Computed values

formula, symmetry, case, method, result
ScNb2MoC3H, P4/mmm, (100) surface, DFT (PBEsol), surface energy γ 1.81 J m⁻²
HfTa2N, P4/nmm, -, "Eliashberg theory (on r2SCAN's linear response, with PBEsol's spin-orbit correction)", "intrinsic coherence length ξ0 167 nm; product λ⟨ω²⟩ of EPC constant and mean square phonon frequency in r2SCAN, with any SOC correction 271 meV²; r2SCAN logarithmically averaged phonon energy ħω_log, with the spin-orbit coupling correction if any 14.2 meV"
tetragonal Fe₇GaNi₈, No. 139, -, DFT (r2SCAN), bulk elastic modulus 190 GPa
Ge(SeO3)2, P-3, -, r2SCAN+rVV10, highest Γ-point phonon frequency without LO–TO splitting 903 cm-1; position of the strongest Raman peak between 120 and 400 cm⁻¹ 375 cm-1; dS/dΩ of the strongest Raman line within 120–400 cm⁻¹ 357.5 10⁻⁹ per cm and steradian; fraction of the full spectrum's integrated Raman intensity due to the strongest line from 120 to 400 cm⁻¹ 38 %; Raman efficiency summed over all non-longitudinal modes between 120 and 400 cm⁻¹ 556.7 10⁻⁹ per cm and steradian